Computed values

crystal	symmetry	method	result
Ti₂Pd₅Pt	Pbam	r2SCAN	electrons per atom (filled shells, Ti 3d) 2.7; band centre from the Fermi level (filled shells, Ti 3d) -3.19 eV; electrons per atom (filled shells, Pd 4d) 9.3; band centre from the Fermi level (filled shells, Pd 4d) -3.81 eV; electrons per atom (filled shells, Pt 5d) 9.0; band centre from the Fermi level (filled shells, Pt 5d) -4.15 eV
RhIr2Pt	R3m	r2SCAN	electrons per atom (filled shells, Rh 4d) 8.2; band centre from the Fermi level (filled shells, Rh 4d) -3.04 eV; electrons per atom (filled shells, Ir 5d) 7.8; band centre from the Fermi level (filled shells, Ir 5d) -3.97 eV; electrons per atom (filled shells, Pt 5d) 8.9; band centre from the Fermi level (filled shells, Pt 5d) -3.90 eV
MoRhPt₄	C2/m	r2SCAN	electrons per atom (filled shells, Mo 4d) 5.1; band centre from the Fermi level (filled shells, Mo 4d) -3.32 eV; electrons per atom (filled shells, Rh 4d) 8.2; band centre from the Fermi level (filled shells, Rh 4d) -2.89 eV; electrons per atom (filled shells, Pt 5d) 8.9; band centre from the Fermi level (filled shells, Pt 5d) -3.91 eV
Hg₄TeSeS₂	I4̄2m	r²SCAN+rVV10	electrons per atom (filled shells, Se 4p) 5.0; band centre from the Fermi level (filled shells, Se 4p) -2.62 eV; electrons per atom (filled shells, S 3p) 5.0; band centre from the Fermi level (filled shells, S 3p) -2.98 eV
SrMn₂C₂	I4/mmm	r2SCAN	electrons per atom (filled shells, Mn 3d) 5.7; band centre from the Fermi level (filled shells, Mn 3d) -3.06 eV; electrons per atom (filled shells, C 2p) 3.6; band centre from the Fermi level (filled shells, C 2p) -4.13 eV
Fe10GaB3	Fm-3m	r2SCAN	electrons per atom (filled shells, Fe 3d) 6.7; band centre from the Fermi level (filled shells, Fe 3d) -2.82 eV; electrons per atom (filled shells, Ga 4s) 1.3; band centre from the Fermi level (filled shells, Ga 4s) -7.48 eV; electrons per atom (filled shells, Ga 4p) 2.7; band centre from the Fermi level (filled shells, Ga 4p) -3.82 eV
AgCu8Se6	R-3	r2SCAN	electrons per atom (filled shells, Ag 4d) 9.8; band centre from the Fermi level (filled shells, Ag 4d) -4.02 eV; electrons per atom (filled shells, Cu 3d) 9.7; band centre from the Fermi level (filled shells, Cu 3d) -2.58 eV; electrons per atom (filled shells, Se 4p) 4.7; band centre from the Fermi level (filled shells, Se 4p) -3.46 eV
Ra2MnZn2As2O2	I4/mmm	r2SCAN	electrons per atom (filled shells, As 4p) 4.7; band centre from the Fermi level (filled shells, As 4p) -3.38 eV; electrons per atom (filled shells, O 2p) 5.2; band centre from the Fermi level (filled shells, O 2p) -4.26 eV
Cu₂Zn(PO₄)(OH)₃·2H₂O	P2₁/c	r²SCAN+U	electrons per atom (filled shells, P 3p) 1.1; band centre from the valence band top (filled shells, P 3p) -5.29 eV; electrons per atom (filled shells, O 2p) 5.1; band centre from the valence band top (filled shells, O 2p) -3.43 eV
Ti₇Pd	I4/mmm	r2SCAN	electrons per atom (filled shells, Ti 3d) 2.9; band centre from the Fermi level (filled shells, Ti 3d) -1.08 eV; electrons per atom (filled shells, Pd 4d) 9.2; band centre from the Fermi level (filled shells, Pd 4d) -3.90 eV
Zr12AuIn3	P4/mmm	r2SCAN	electrons per atom (filled shells, Zr 4d) 3.1; band centre from the Fermi level (filled shells, Zr 4d) -1.38 eV; electrons per atom (filled shells, Au 5d) 9.5; band centre from the Fermi level (filled shells, Au 5d) -4.84 eV; electrons per atom (filled shells, In 5s) 1.1; band centre from the Fermi level (filled shells, In 5s) -6.26 eV
Tl₃AlBr₆	Cmc2₁	r²SCAN+rVV10	electrons per atom (filled shells, Tl 6s) 1.9; band centre from the valence band top (filled shells, Tl 6s) -3.29 eV; electrons per atom (filled shells, Tl 6p) 0.8; electrons per atom (filled shells, Al 3p) 1.5; electrons per atom (filled shells, Br 4p) 5.4; band centre from the valence band top (filled shells, Br 4p) -1.89 eV
EuRu₄Sb₁₂	Im3̄	r2SCAN	electrons per atom (filled shells, Eu 5d) 1.7; electrons per atom (filled shells, Eu 4f) 6.9; band centre from the Fermi level (filled shells, Eu 4f) -0.48 eV; electrons per atom (filled shells, Ru 4d) 7.6; band centre from the Fermi level (filled shells, Ru 4d) -1.82 eV; electrons per atom (filled shells, Sb 5s) 1.6
C₁₇H₁₅ClO₂S	P1̄	r²SCAN+rVV10	electrons per atom (filled shells, S 3p) 2.7; band centre from the valence band top (filled shells, S 3p) -5.02 eV; electrons per atom (filled shells, Cl 3p) 5.0; band centre from the valence band top (filled shells, Cl 3p) -3.32 eV
RaBe2P2	I4/mmm	r2SCAN	electrons per atom (filled shells, P 3p) 4.2; band centre from the valence band top (filled shells, P 3p) -2.68 eV
Ta₄NiPt	P4/mcc	r2SCAN	electrons per atom (filled shells, Ta 5d) 4.0; band centre from the Fermi level (filled shells, Ta 5d) -2.21 eV; electrons per atom (filled shells, Ni 3d) 8.7; band centre from the Fermi level (filled shells, Ni 3d) -2.98 eV; electrons per atom (filled shells, Pt 5d) 8.7; band centre from the Fermi level (filled shells, Pt 5d) -4.88 eV
TaZn₅	Cmmm	r2SCAN	electrons per atom (filled shells, Ta 5d) 5.2; band centre from the Fermi level (filled shells, Ta 5d) -2.04 eV; electrons per atom (filled shells, Zn 3d) 10; band centre from the Fermi level (filled shells, Zn 3d) -7.63 eV
Y₁₂Cu₆Ga	Im3̄	r2SCAN	electrons per atom (filled shells, Y 4d) 2.1; band centre from the Fermi level (filled shells, Y 4d) -1.51 eV; electrons per atom (filled shells, Cu 3d) 9.7; band centre from the Fermi level (filled shells, Cu 3d) -3.57 eV; electrons per atom (filled shells, Ga 4s) 1.3; band centre from the Fermi level (filled shells, Ga 4s) -6.06 eV
BaZnOTe	P6₃mc	r²SCAN+rVV10	electrons per atom (filled shells, Te 5s) 1.9; band centre from the valence band top (filled shells, Te 5s) -10.55 eV; electrons per atom (filled shells, Te 5p) 5.2; band centre from the valence band top (filled shells, Te 5p) -1.92 eV
Sr2Pd5Au12	R-3m	r2SCAN	electrons per atom (filled shells, Pd 4d) 9.5; band centre from the Fermi level (filled shells, Pd 4d) -2.22 eV; electrons per atom (filled shells, Au 5d) 9.8; band centre from the Fermi level (filled shells, Au 5d) -4.27 eV
VCr₂	I4/mmm	r2SCAN	electrons per atom (filled shells, V 3d) 3.9; band centre from the Fermi level (filled shells, V 3d) -1.57 eV; electrons per atom (filled shells, Cr 3d) 5.1; band centre from the Fermi level (filled shells, Cr 3d) -1.83 eV
LaCo₆Ge₆	P6/mmm	r2SCAN	electrons per atom (filled shells, La 5d) 2.7; band centre from the Fermi level (filled shells, La 5d) -4.04 eV; electrons per atom (filled shells, La 4f) 0.3; band centre from the Fermi level (filled shells, La 4f) -2.25 eV; electrons per atom (filled shells, Co 3d) 7.9; band centre from the Fermi level (filled shells, Co 3d) -1.96 eV
Ca2Ir2InGe3	Cm	r2SCAN	electrons per atom (filled shells, Ge 4s) 1.5; band centre from the Fermi level (filled shells, Ge 4s) -8.85 eV; electrons per atom (filled shells, Ge 4p) 3.0; band centre from the Fermi level (filled shells, Ge 4p) -3.42 eV
Au₃Sn₂Si	C2/c	r2SCAN	electrons per atom (filled shells, Si 3p) 2.8; band centre from the Fermi level (filled shells, Si 3p) -4.04 eV